DFT results

With DFT-LDA, we obtain for baddeleyite-type TiO2 with 6 Hf for Ti in 8 formula units (one quasi-random realization, no residual stress) (remark: not checked against measurements; these methods wrongly put other TiO2 phases below rutile; the baddeleyite-type cell's phonons weren't tested) an energy with the rutile phase taken as zero of -185.3 meV per formula unit.
Calculations on anatase TiO2 with 2 In for Ti and 1 W for Ti in 8 formula units (lowest arrangement found, stress-free) with r²SCAN+rVV10 (remark: this method missed its lab check; these methods wrongly put other TiO2 phases below rutile) yield an energy with the rutile phase taken as zero of 58.7 meV per formula unit.
Calculations on α-PbO2-type TiO2 with 4 Al for Ti and 4 Ta for Ti in 8 formula units (lowest arrangement found, stress-free) with HSE06 on r²SCAN+rVV10 geometries (remark: the same calculation in r2SCAN+rVV10 missed its lab check; these methods wrongly put other TiO2 phases below rutile; the α-PbO2-type cell's phonons weren't tested) yield an energy with the rutile phase taken as zero of -75.0 meV per formula unit.
Calculations on baddeleyite-type TiO2 (zero applied stress) with DFT (PBEsol) (remark: not checked against measurements; the baddeleyite-type cell is probably only metastable; these methods wrongly put other TiO2 phases below rutile; the baddeleyite-type cell's phonons weren't tested) yield an energy with the rutile phase taken as zero of 13.9 meV per formula unit.
Calculations on yttrium- and fluorine-doped TiO2 anatase (2 Y in place of titanium and 2 F in place of oxygen in 8 formula units) (most stable of the configurations tested, unstressed) with DFT (PBEsol) (remark: the same calculation in r2SCAN+rVV10 missed its lab check; the rutile cell is partly reconstructed; the anatase cell is partly reconstructed; these methods wrongly put other TiO2 phases below rutile) yield an energy with the rutile phase taken as zero of -118.8 meV per formula unit.
Calculations on (N, F) co-doped anatase TiO2 (1 N_O + 1 F_O in 16 f.u.) (most stable of the configurations tested, unstressed) with DFT-LDA (remark: the same calculation in r2SCAN+rVV10 missed its lab check; these methods wrongly put other TiO2 phases below rutile) yield an energy with the rutile phase taken as zero of -31.1 meV per formula unit.
Calculations on TiO2:Zr (α-PbO2 structure, 3 Zr_Ti in the 8-f.u. cell) (one quasi-random realization, no residual stress) with DFT (PBEsol) (remark: the same calculation in r2SCAN+rVV10 missed its lab check; these methods wrongly put other TiO2 phases below rutile; the α-PbO2-type cell's phonons weren't tested) yield an energy with the rutile phase taken as zero of -42.8 meV per formula unit.
With DFT-LDA, we obtain for α-PbO2-type TiO2 with 2 Ga and 1 Mo both substituting for Ti per 8 formula units (most stable of the configurations tested, unstressed) (remark: the same calculation in r2SCAN+rVV10 missed its lab check; these methods wrongly put other TiO2 phases below rutile; the α-PbO2-type cell's phonons weren't tested) an energy with the rutile phase taken as zero of -41.2 meV per formula unit.
Calculations on (Y, F)-codoped TiO2 in the α-PbO2 structure (1 Y_Ti + 1 F_O in 16 f.u.) (most stable of the configurations tested, unstressed) with HSE06 on r²SCAN+rVV10 geometries (remark: the same calculation in r2SCAN+rVV10 missed its lab check; the rutile cell can't hold a distortion that may lower it; these methods wrongly put other TiO2 phases below rutile; the α-PbO2-type cell's phonons weren't tested) yield an energy with the rutile phase taken as zero of -17.3 meV per formula unit.
Calculations on an anatase TiO2 supercell of 8 formula units with 1 Ti replaced by In and 1 Li added interstitially (most stable of the configurations tested, unstressed) with HSE06 on r²SCAN+rVV10 geometries (remark: the same calculation in r2SCAN+rVV10 missed its lab check; these methods wrongly put other TiO2 phases below rutile) yield an energy with the rutile phase taken as zero of -67.4 meV per formula unit.
With r²SCAN+rVV10, we obtain for an anatase cell of 8 TiO2 units with Be occupying 1 of the Ti sites and 1 of the interstitial sites (most stable of the configurations tested, unstressed) (remark: this method missed its lab check; the rutile cell is partly reconstructed; these methods wrongly put other TiO2 phases below rutile) an energy with the rutile phase taken as zero of 156.3 meV per formula unit.
With r²SCAN+rVV10, we obtain for TiO2:Te (α-PbO2 structure, 2 Te_Ti in the 8-f.u. cell) (one quasi-random realization, no residual stress) (remark: this method missed its lab check; these methods wrongly put other TiO2 phases below rutile; the α-PbO2-type cell's phonons weren't tested) an energy with the rutile phase taken as zero of -60.1 meV per formula unit.
Calculations on brookite GeO2 (zero applied stress) with r²SCAN+rVV10 (remark: this method missed its lab check; the brookite cell's phonons weren't tested) yield an energy with the rutile phase taken as zero of 202.8 meV per formula unit.
With HSE06 on r²SCAN+rVV10 geometries, we obtain for TiO2:Zr (α-PbO2 structure, 4 Zr_Ti in the 8-f.u. cell) (one quasi-random realization, no residual stress) (remark: the same calculation in r2SCAN+rVV10 missed its lab check; the α-PbO2-type cell is partly reconstructed; these methods wrongly put other TiO2 phases below rutile; the α-PbO2-type cell's phonons weren't tested) an energy with the rutile phase taken as zero of -60.9 meV per formula unit.
With DFT-LDA, we obtain for α-PbO2-type TiO2 with 1 Be and 2 Ta both substituting for Ti per 8 formula units (most stable of the configurations tested, unstressed) (remark: the same calculation in r2SCAN+rVV10 missed its lab check; the rutile cell is partly reconstructed; the α-PbO2-type cell is partly reconstructed; these methods wrongly put other TiO2 phases below rutile; the α-PbO2-type cell's phonons weren't tested) an energy with the rutile phase taken as zero of -2.5 meV per formula unit.
With DFT-LDA, we obtain for α-PbO2-type TiO2 with 2 Mg for Ti and 2 O vacancies in 8 formula units (most stable of the configurations tested, unstressed) (remark: the same calculation in r2SCAN+rVV10 missed its lab check; the rutile cell is probably only metastable; the α-PbO2-type cell is probably only metastable; the α-PbO2-type cell is partly reconstructed; these methods wrongly put other TiO2 phases below rutile; the α-PbO2-type cell's phonons weren't tested) an energy with the rutile phase taken as zero of -81.7 meV per formula unit.
With r²SCAN+rVV10, we obtain for α-PbO2-type TiO2 with 1 P for Ti and 1 N for O in 8 formula units (lowest arrangement found, stress-free) (remark: this method missed its lab check; these methods wrongly put other TiO2 phases below rutile; the α-PbO2-type cell's phonons weren't tested) an energy with the rutile phase taken as zero of 24.4 meV per formula unit.
Calculations on brookite TiO2 with 1 Ca for Ti and 1 O vacancy in 8 formula units (lowest arrangement found, stress-free) with DFT-LDA (remark: the same calculation in r2SCAN+rVV10 missed its lab check; the brookite cell is partly reconstructed; these methods wrongly put other TiO2 phases below rutile; the brookite cell's phonons weren't tested) yield an energy with the rutile phase taken as zero of -35.2 meV per formula unit.
With r²SCAN+rVV10, we obtain for the α-PbO2 phase of TiO2 with 2 indium in place of titanium and 1 oxygen vacancy per 8 formula units (most stable of the configurations tested, unstressed) (remark: this method missed its lab check; the α-PbO2-type cell is partly reconstructed; these methods wrongly put other TiO2 phases below rutile; the α-PbO2-type cell's phonons weren't tested) an energy with the rutile phase taken as zero of 5.4 meV per formula unit.
With DFT (PBEsol), we obtain for the α-PbO2 phase of TiO2 with 1 barium in place of titanium and 1 oxygen vacancy per 8 formula units (most stable of the configurations tested, unstressed) (remark: the same calculation in r2SCAN+rVV10 missed its lab check; the rutile cell is partly reconstructed; the α-PbO2-type cell is probably only metastable; the α-PbO2-type cell is partly reconstructed; these methods wrongly put other TiO2 phases below rutile; the α-PbO2-type cell's phonons weren't tested) an energy with the rutile phase taken as zero of -22.6 meV per formula unit.
Calculations on anatase TiO2 with 1 Ba for Ti and 1 O vacancy in 12 formula units (lowest arrangement found, stress-free) with HSE06 on r²SCAN+rVV10 geometries (remark: the same calculation in r2SCAN+rVV10 missed its lab check; the rutile cell is probably only metastable; the rutile cell is partly reconstructed; the rutile cell can't hold a distortion that may lower it; the anatase cell is partly reconstructed; these methods wrongly put other TiO2 phases below rutile) yield an energy with the rutile phase taken as zero of -199.7 meV per formula unit.
Calculations on α-PbO2-type TiO2 with 1 Al and 1 Sb both substituting for Ti per 8 formula units (most stable of the configurations tested, unstressed) with HSE06 on r²SCAN+rVV10 geometries (remark: the same calculation in r2SCAN+rVV10 missed its lab check; these methods wrongly put other TiO2 phases below rutile; the α-PbO2-type cell's phonons weren't tested) yield an energy with the rutile phase taken as zero of 15.8 meV per formula unit.
With DFT (PBEsol), we obtain for the α-PbO2 phase of TiO2 with 2 scandium in place of titanium and 1 oxygen vacancy per 16 formula units (most stable of the configurations tested, unstressed) (remark: the same calculation in r2SCAN+rVV10 missed its lab check; the rutile cell can't hold a distortion that may lower it; these methods wrongly put other TiO2 phases below rutile; the α-PbO2-type cell's phonons weren't tested) an energy with the rutile phase taken as zero of 8.7 meV per formula unit.
With HSE06 on r²SCAN+rVV10 geometries, we obtain for lanthanum- and fluorine-doped TiO2 anatase (1 La in place of titanium and 1 F in place of oxygen in 8 formula units) (most stable of the configurations tested, unstressed) (remark: the same calculation in r2SCAN+rVV10 missed its lab check; the rutile cell is partly reconstructed; these methods wrongly put other TiO2 phases below rutile) an energy with the rutile phase taken as zero of -73.3 meV per formula unit.
Calculations on brookite TiO2 with 1 Al for Ti and 1 Ta for Ti in 16 formula units (lowest arrangement found, stress-free) with HSE06 on r²SCAN+rVV10 geometries (remark: the same calculation in r2SCAN+rVV10 missed its lab check; these methods wrongly put other TiO2 phases below rutile; the brookite cell's phonons weren't tested) yield an energy with the rutile phase taken as zero of -32.4 meV per formula unit.
With DFT (PBEsol), we obtain for anatase TiO2 with 2 La for Ti and 2 F for O in 8 formula units (lowest arrangement found, stress-free) (remark: the same calculation in r2SCAN+rVV10 missed its lab check; the rutile cell is partly reconstructed; the anatase cell is partly reconstructed; these methods wrongly put other TiO2 phases below rutile) an energy with the rutile phase taken as zero of -157.4 meV per formula unit.
Calculations on an anatase TiO2 supercell of 16 formula units with 1 Ti replaced by Ba and 2 H added interstitially (most stable of the configurations tested, unstressed) with r²SCAN+rVV10 (remark: this method missed its lab check; the rutile cell is partly reconstructed; the rutile cell can't hold a distortion that may lower it; these methods wrongly put other TiO2 phases below rutile) yield an energy with the rutile phase taken as zero of -63.4 meV per formula unit.
Calculations on anatase TiO2 with 3 Ti replaced by Te in a supercell of 8 formula units (one quasi-random realization, no residual stress) with HSE06 on r²SCAN+rVV10 geometries (remark: the same calculation in r2SCAN+rVV10 missed its lab check; the anatase cell is partly reconstructed; these methods wrongly put other TiO2 phases below rutile) yield an energy with the rutile phase taken as zero of -74.4 meV per formula unit.
With HSE06 on r²SCAN+rVV10 geometries, we obtain for (Lu, Ta) co-doped anatase TiO2 (1 Lu_Ti + 1 Ta_Ti in 8 f.u.) (most stable of the configurations tested, unstressed) (remark: the same calculation in r2SCAN+rVV10 missed its lab check; these methods wrongly put other TiO2 phases below rutile) an energy with the rutile phase taken as zero of -84.1 meV per formula unit.
Calculations on α-PbO2-type TiO2 with 1 Ba and 2 Ta both substituting for Ti per 8 formula units (most stable of the configurations tested, unstressed) with DFT-LDA (remark: the same calculation in r2SCAN+rVV10 missed its lab check; the rutile cell is probably only metastable; the rutile cell is partly reconstructed; the α-PbO2-type cell is partly reconstructed; these methods wrongly put other TiO2 phases below rutile; the α-PbO2-type cell's phonons weren't tested) yield an energy with the rutile phase taken as zero of -130.9 meV per formula unit.
Calculations on brookite TiO2 with 2 La for Ti and 1 O vacancy in 16 formula units (lowest arrangement found, stress-free) with r²SCAN+rVV10 (remark: this method missed its lab check; the rutile cell is partly reconstructed; the rutile cell can't hold a distortion that may lower it; the brookite cell is partly reconstructed; these methods wrongly put other TiO2 phases below rutile; the brookite cell's phonons weren't tested) yield an energy with the rutile phase taken as zero of -57.5 meV per formula unit.
Calculations on (Sc, Cl)-codoped TiO2 in the α-PbO2 structure (1 Sc_Ti + 1 Cl_O in 8 f.u.) (most stable of the configurations tested, unstressed) with DFT (PBEsol) (remark: the same calculation in r2SCAN+rVV10 missed its lab check; these methods wrongly put other TiO2 phases below rutile; the α-PbO2-type cell's phonons weren't tested) yield an energy with the rutile phase taken as zero of 33.0 meV per formula unit.